Calculated properties

crystal & case & functional & remark & result \\
\hline
Ga-doped wurtzite Al$_{0.67}$Sc$_{0.33}$N with Ga on 8.33% of cation sites & (0001) film, equibiaxial strain -3%, one SQS realization (Al$_{28}$Sc$_{16}$Ga$_4$N$_{48}$), single polarization domain & r2SCAN+rVV10 & not checked against measurements & elastic stiffness constant C$_{11}$ 335 GPa; elastic stiffness constant C$_{12}$ 170 GPa; elastic stiffness constant C$_{13}$ 139 GPa; elastic stiffness constant C$_{33}$ 296 GPa; elastic stiffness constant C$_{44}$ 76 GPa \\
HfO$_2$:Sc (Pca2₁, 6.25% cation-site substitution, 1.56% of O sites vacant for charge balance) & biaxially strained (-1%) (001) film, one Hf$_{30}$Sc$_2$O$_{63}$ special quasi-random supercell, monodomain state, direction 1 the long axis and direction 3 the polar axis, with P measured from fluorite & LDA & not checked against measurements & elastic stiffness constant C$_{11}$ 445 GPa; elastic stiffness constant C$_{22}$ 413 GPa; elastic stiffness constant C$_{33}$ 421 GPa; elastic stiffness constant C$_{23}$ 150 GPa; elastic stiffness constant C$_{13}$ 147 GPa; elastic stiffness constant C$_{12}$ 192 GPa \\
wurtzite GaN co-doped with Mg (16.7% of cation sites) and Si (16.7% of cation sites) & (0001) film, equibiaxial strain 0%, one SQS realization (Ga$_{32}$Mg$_8$Si$_8$N$_{48}$), single polarization domain & LDA & not checked against measurements & elastic stiffness constant C$_{11}$ 343 GPa; elastic stiffness constant C$_{12}$ 132 GPa; elastic stiffness constant C$_{13}$ 102 GPa; elastic stiffness constant C$_{33}$ 362 GPa; elastic stiffness constant C$_{44}$ 92 GPa \\
wurtzite AlN co-doped with Ca (8.33% of cation sites) and Hf (8.33% of cation sites) & (0001) film, equibiaxial strain -3%, one SQS realization (Al$_{40}$Ca$_4$Hf$_4$N$_{48}$), single polarization domain & r²SCAN & not checked against measurements & elastic stiffness constant C$_{11}$ 368 GPa; elastic stiffness constant C$_{12}$ 168 GPa; elastic stiffness constant C$_{13}$ 122 GPa; elastic stiffness constant C$_{33}$ 363 GPa; elastic stiffness constant C$_{44}$ 85 GPa \\
wurtzite Al0.67Sc0.33N with Ga on 8.33% of the cation sites & stress-free, one quasi-random Al28Sc16Ga4N48 cell, single domain & PBEsol & not checked against measurements & elastic stiffness constant C$_{11}$ 293 GPa; elastic stiffness constant C$_{12}$ 148 GPa; elastic stiffness constant C$_{13}$ 131 GPa; elastic stiffness constant C$_{33}$ 190 GPa; elastic stiffness constant C$_{44}$ 93 GPa \\
polar orthorhombic (Pca21) ZrO2 with Gd on 3.12% of the cation sites, Sc on 3.12% of the cation sites and compensating vacancies on 1.56% of the O sites & stress-free, one quasi-random Zr30GdScO63 cell, single domain, axis 1 the long one and 3 along the polarization as counted from fluorite & r²SCAN & not checked against measurements & elastic stiffness constant C$_{11}$ 339 GPa; elastic stiffness constant C$_{22}$ 374 GPa; elastic stiffness constant C$_{33}$ 374 GPa; elastic stiffness constant C$_{23}$ 126 GPa; elastic stiffness constant C$_{13}$ 104 GPa; elastic stiffness constant C$_{12}$ 135 GPa \\
o-Hf$_{0.5}$Zr$_{0.5}$O$_2$ (Pca2₁, polar) & biaxially strained (+1%) (101) film, one Hf$_{16}$Zr$_{16}$O$_{64}$ special quasi-random supercell, monodomain state, direction 1 the long axis and direction 3 the polar axis, with P measured from fluorite & LDA & not checked against measurements & elastic stiffness constant C$_{11}$ 397 GPa; elastic stiffness constant C$_{22}$ 409 GPa; elastic stiffness constant C$_{33}$ 387 GPa; elastic stiffness constant C$_{23}$ 133 GPa; elastic stiffness constant C$_{13}$ 123 GPa; elastic stiffness constant C$_{12}$ 154 GPa \\
wurtzite GaN co-doped with Ca (16.7% of cation sites) and Hf (16.7% of cation sites) & (0001) film, equibiaxial strain +2%, one SQS realization (Ga$_{32}$Ca$_8$Hf$_8$N$_{48}$), single polarization domain & r2SCAN+rVV10 & not checked against measurements & elastic stiffness constant C$_{11}$ 231 GPa; elastic stiffness constant C$_{12}$ 112 GPa; elastic stiffness constant C$_{13}$ 103 GPa; elastic stiffness constant C$_{33}$ 190 GPa; elastic stiffness constant C$_{44}$ 75 GPa \\
wurtzite GaN co-doped with Mg (16.7% of cation sites) and Zr (16.7% of cation sites) & single-domain, fully relaxed Ga$_{32}$Mg$_8$Zr$_8$N$_{48}$ supercell, one special quasi-random structure & r²SCAN & not checked against measurements & elastic stiffness constant C$_{11}$ 280 GPa; elastic stiffness constant C$_{12}$ 128 GPa; elastic stiffness constant C$_{13}$ 108 GPa; elastic stiffness constant C$_{33}$ 246 GPa; elastic stiffness constant C$_{44}$ 78 GPa \\
Lu-doped wurtzite GaN with Lu on 8.33% of cation sites & single-domain, fully relaxed Ga$_{44}$Lu$_4$N$_{48}$ supercell, one special quasi-random structure & PBEsol & not checked against measurements & elastic stiffness constant C$_{11}$ 312 GPa; elastic stiffness constant C$_{12}$ 128 GPa; elastic stiffness constant C$_{13}$ 104 GPa; elastic stiffness constant C$_{33}$ 324 GPa; elastic stiffness constant C$_{44}$ 83 GPa \\
Sc-doped wurtzite AlN with Sc on 41.7% of cation sites & single-domain, fully relaxed Al$_{28}$Sc$_{20}$N$_{48}$ supercell, one special quasi-random structure & r2SCAN+rVV10 & - & elastic stiffness constant C$_{11}$ 298 GPa; elastic stiffness constant C$_{12}$ 153 GPa; elastic stiffness constant C$_{13}$ 139 GPa; elastic stiffness constant C$_{33}$ 168 GPa; elastic stiffness constant C$_{44}$ 103 GPa \\
polar orthorhombic (Pca21) HfO2 with Sc on 6.25% of the cation sites, compensating vacancies on 1.56% of the O sites and uncompensated vacancies on 3.12% of the O sites & stress-free, one quasi-random Hf30Sc2O61 cell, single domain, axis 1 the long one and 3 along the polarization as counted from fluorite & r2SCAN+rVV10 & not checked against measurements & elastic stiffness constant C$_{11}$ 381 GPa; elastic stiffness constant C$_{22}$ 388 GPa; elastic stiffness constant C$_{33}$ 382 GPa; elastic stiffness constant C$_{23}$ 130 GPa; elastic stiffness constant C$_{13}$ 117 GPa; elastic stiffness constant C$_{12}$ 152 GPa \\
Hf$_{0.5}$Zr$_{0.5}$O$_2$:Ba (Pca2₁, 3.12% cation-site substitution, 1.56% of O sites vacant for charge balance) & biaxially strained (-3%) (001) film, one Zr$_{16}$Hf$_{15}$BaO$_{63}$ special quasi-random supercell, monodomain state, direction 1 the long axis and direction 3 the polar axis, with P measured from fluorite & PBEsol & not checked against measurements & elastic stiffness constant C$_{11}$ 439 GPa; elastic stiffness constant C$_{22}$ 350 GPa; elastic stiffness constant C$_{33}$ 388 GPa; elastic stiffness constant C$_{23}$ 144 GPa; elastic stiffness constant C$_{13}$ 142 GPa; elastic stiffness constant C$_{12}$ 200 GPa \\
wurtzite AlN with substitutional Zn (2.08% of cations) and substitutional O (2.08% of anions) & single-domain, fully relaxed Al$_{47}$ZnN$_{47}$O supercell, one special quasi-random structure & PBEsol & not checked against measurements & elastic stiffness constant C$_{11}$ 372 GPa; elastic stiffness constant C$_{12}$ 135 GPa; elastic stiffness constant C$_{13}$ 106 GPa; elastic stiffness constant C$_{33}$ 351 GPa; elastic stiffness constant C$_{44}$ 109 GPa \\
wurtzite ZnO co-doped with Na (4.17% of cation sites) and In (4.17% of cation sites) & single-domain, fully relaxed Zn$_{44}$Na$_2$In$_2$O$_{48}$ supercell, one special quasi-random structure & HSE06 & not checked against measurements & elastic stiffness constant C$_{11}$ 201 GPa; elastic stiffness constant C$_{12}$ 115 GPa; elastic stiffness constant C$_{13}$ 100 GPa; elastic stiffness constant C$_{33}$ 198 GPa; elastic stiffness constant C$_{44}$ 41 GPa \\
Gd-doped wurtzite AlN with Gd on 16.7% of cation sites & (0001) film, equibiaxial strain +3%, one SQS realization (Al$_{40}$Gd$_8$N$_{48}$), single polarization domain & LDA & not checked against measurements & elastic stiffness constant C$_{11}$ 274 GPa; elastic stiffness constant C$_{12}$ 110 GPa; elastic stiffness constant C$_{13}$ 113 GPa; elastic stiffness constant C$_{33}$ 237 GPa; elastic stiffness constant C$_{44}$ 102 GPa \\
In-doped wurtzite AlN with In on 33.3% of cation sites & single-domain, fully relaxed Al$_{32}$In$_{16}$N$_{48}$ supercell, one special quasi-random structure & HSE06 & not checked against measurements & elastic stiffness constant C$_{11}$ 331 GPa; elastic stiffness constant C$_{12}$ 129 GPa; elastic stiffness constant C$_{13}$ 104 GPa; elastic stiffness constant C$_{33}$ 335 GPa; elastic stiffness constant C$_{44}$ 91 GPa \\
wurtzite AlN with Ga on 8.33% of the cation sites & stress-free, one quasi-random Al44Ga4N48 cell, single domain & HSE06 & not checked against measurements & elastic stiffness constant C$_{11}$ 403 GPa; elastic stiffness constant C$_{12}$ 140 GPa; elastic stiffness constant C$_{13}$ 108 GPa; elastic stiffness constant C$_{33}$ 386 GPa; elastic stiffness constant C$_{44}$ 120 GPa \\
Y-doped wurtzite Al$_{0.75}$Sc$_{0.25}$N with Y on 4.17% of cation sites & single-domain, fully relaxed Al$_{34}$Sc$_{12}$Y$_2$N$_{48}$ supercell, one special quasi-random structure & r²SCAN & not checked against measurements & elastic stiffness constant C$_{11}$ 313 GPa; elastic stiffness constant C$_{12}$ 144 GPa; elastic stiffness constant C$_{13}$ 126 GPa; elastic stiffness constant C$_{33}$ 242 GPa; elastic stiffness constant C$_{44}$ 100 GPa \\
ZrO$_2$:Ba (Pca2₁, 3.12% cation-site substitution, 1.56% of O sites vacant for charge balance) & biaxially strained (0%) (111) film, one Zr$_{31}$BaO$_{63}$ special quasi-random supercell, monodomain state, direction 1 the long axis and direction 3 the polar axis, with P measured from fluorite & r2SCAN+rVV10 & not checked against measurements & elastic stiffness constant C$_{11}$ 357 GPa; elastic stiffness constant C$_{22}$ 349 GPa; elastic stiffness constant C$_{33}$ 350 GPa; elastic stiffness constant C$_{23}$ 114 GPa; elastic stiffness constant C$_{13}$ 105 GPa; elastic stiffness constant C$_{12}$ 134 GPa \\
Sc-doped wurtzite GaN with Sc on 41.7% of cation sites & (0001) film, equibiaxial strain -1%, one SQS realization (Ga$_{28}$Sc$_{20}$N$_{48}$), single polarization domain & LDA & not checked against measurements & elastic stiffness constant C$_{11}$ 284 GPa; elastic stiffness constant C$_{12}$ 154 GPa; elastic stiffness constant C$_{13}$ 138 GPa; elastic stiffness constant C$_{33}$ 225 GPa; elastic stiffness constant C$_{44}$ 68 GPa \\
polar orthorhombic (Pca21) HfO2 with Al on 12.5% of the cation sites and compensating vacancies on 3.12% of the O sites & (111) film at -2% biaxial strain, one quasi-random Hf28Al4O62 cell, single domain, axis 1 the long one and 3 along the polarization as counted from fluorite & LDA & not checked against measurements; a more distorted form of the stress-free polar phase is lower & elastic stiffness constant C$_{11}$ 342 GPa; elastic stiffness constant C$_{22}$ 389 GPa; elastic stiffness constant C$_{33}$ 357 GPa; elastic stiffness constant C$_{23}$ 130 GPa; elastic stiffness constant C$_{13}$ 104 GPa; elastic stiffness constant C$_{12}$ 150 GPa \\
wurtzite AlN co-doped with Zn (4.17% of cation sites) and Zr (4.17% of cation sites) & single-domain, fully relaxed Al$_{44}$Zn$_2$Zr$_2$N$_{48}$ supercell, one special quasi-random structure & LDA & not checked against measurements & elastic stiffness constant C$_{11}$ 372 GPa; elastic stiffness constant C$_{12}$ 146 GPa; elastic stiffness constant C$_{13}$ 119 GPa; elastic stiffness constant C$_{33}$ 338 GPa; elastic stiffness constant C$_{44}$ 107 GPa \\
wurtzite AlN:Hf with 6.25% cation-site substitution and 2.08% of cation sites vacant for charge compensation & (0001) film, equibiaxial strain 0%, one SQS realization (Al$_{44}$Hf$_3$N$_{48}$), single polarization domain & r2SCAN+rVV10 & not checked against measurements & elastic stiffness constant C$_{11}$ 370 GPa; elastic stiffness constant C$_{12}$ 140 GPa; elastic stiffness constant C$_{13}$ 110 GPa; elastic stiffness constant C$_{33}$ 327 GPa; elastic stiffness constant C$_{44}$ 111 GPa \\
Al,Ge-codoped polar orthorhombic (Pca2_1) ZrO$_2$ with Al on 12.5% and Ge on 6.25% of the cation sites and compensating vacancies on 3.12% of the O sites & cell and ions relaxed to zero stress, single Zr$_{26}$Al$_4$Ge$_2$O$_{62}$ SQS cell, single-domain state, 1 along the long axis, 3 along P measured from the fluorite phase & r2SCAN+rVV10 & not checked against measurements; the polar phase is strongly distorted & elastic stiffness constant C$_{11}$ 252 GPa; elastic stiffness constant C$_{22}$ 340 GPa; elastic stiffness constant C$_{33}$ 314 GPa; elastic stiffness constant C$_{23}$ 123 GPa; elastic stiffness constant C$_{13}$ 73 GPa; elastic stiffness constant C$_{12}$ 106 GPa \\
wurtzite AlN co-doped with Mg (6.25% of cation sites) and Mo (2.08% of cation sites) & single-domain, fully relaxed Al$_{44}$Mg$_3$MoN$_{48}$ supercell, one special quasi-random structure & LDA & not checked against measurements & elastic stiffness constant C$_{11}$ 371 GPa; elastic stiffness constant C$_{12}$ 141 GPa; elastic stiffness constant C$_{13}$ 113 GPa; elastic stiffness constant C$_{33}$ 321 GPa; elastic stiffness constant C$_{44}$ 108 GPa \\
polar Pca2₁ Hf$_{0.5}$Zr$_{0.5}$O$_2$ with cation-site fractions of 6.25% Al and 3.12% W & cell and ions relaxed to zero stress, single Zr$_{15}$Hf$_{14}$Al$_2$WO$_{64}$ SQS cell, single-domain state, 1 along the long axis, 3 along P measured from the fluorite phase & r²SCAN & not checked against measurements & elastic stiffness constant C$_{11}$ 261 GPa; elastic stiffness constant C$_{22}$ 376 GPa; elastic stiffness constant C$_{33}$ 375 GPa; elastic stiffness constant C$_{23}$ 123 GPa; elastic stiffness constant C$_{13}$ 68 GPa; elastic stiffness constant C$_{12}$ 102 GPa \\
polar orthorhombic ZrO$_2$ (space group Pca2_1) with compensating V_O on 1.56% of O sites and La on 6.25% of cation sites, the dopants filling adjacent cation planes normal to the b axis in turn & at zero stress, Zr$_{30}$La$_2$O$_{63}$ supercell without domain walls, tensor axes: 1 long axis, 3 along P (P = 0 in fluorite) & r²SCAN & not checked against measurements & elastic stiffness constant C$_{11}$ 314 GPa; elastic stiffness constant C$_{22}$ 359 GPa; elastic stiffness constant C$_{33}$ 359 GPa; elastic stiffness constant C$_{23}$ 124 GPa; elastic stiffness constant C$_{13}$ 94 GPa; elastic stiffness constant C$_{12}$ 123 GPa \\
wurtzite-type AlN with scandium on 25% of the cation sites, filling adjoining basal planes sequentially & variable-cell relaxation to zero stress, Al$_{36}$Sc$_{12}$N$_{48}$ supercell, single-domain state & LDA & - & elastic stiffness constant C$_{11}$ 331 GPa; elastic stiffness constant C$_{12}$ 128 GPa; elastic stiffness constant C$_{13}$ 126 GPa; elastic stiffness constant C$_{33}$ 296 GPa; elastic stiffness constant C$_{44}$ 65 GPa \\
In-doped wurtzite AlN with In on 41.7% of cation sites & single-domain, fully relaxed Al$_{28}$In$_{20}$N$_{48}$ supercell, one special quasi-random structure & PBEsol & not checked against measurements & elastic stiffness constant C$_{11}$ 291 GPa; elastic stiffness constant C$_{12}$ 121 GPa; elastic stiffness constant C$_{13}$ 100 GPa; elastic stiffness constant C$_{33}$ 303 GPa; elastic stiffness constant C$_{44}$ 76 GPa \\
Hf$_{0.5}$Zr$_{0.5}$O$_2$:Ca (Pca2₁, 6.25% cation-site substitution, 3.12% of O sites vacant for charge balance) & biaxially strained (+2%) (001) film, one Hf$_{15}$Zr$_{15}$Ca$_2$O$_{62}$ special quasi-random supercell, monodomain state, direction 1 the long axis and direction 3 the polar axis, with P measured from fluorite & r²SCAN & not checked against measurements & elastic stiffness constant C$_{11}$ 218 GPa; elastic stiffness constant C$_{22}$ 338 GPa; elastic stiffness constant C$_{33}$ 341 GPa; elastic stiffness constant C$_{23}$ 104 GPa; elastic stiffness constant C$_{13}$ 67 GPa; elastic stiffness constant C$_{12}$ 63 GPa \\
wurtzite Al$_{0.67}$Sc$_{0.33}$N:Hf with 6.25% cation-site substitution and 2.08% of cation sites vacant for charge compensation & single-domain, fully relaxed Al$_{28}$Sc$_{16}$Hf$_3$N$_{48}$ supercell, one special quasi-random structure & r²SCAN & not checked against measurements & elastic stiffness constant C$_{11}$ 287 GPa; elastic stiffness constant C$_{12}$ 147 GPa; elastic stiffness constant C$_{13}$ 128 GPa; elastic stiffness constant C$_{33}$ 193 GPa; elastic stiffness constant C$_{44}$ 102 GPa \\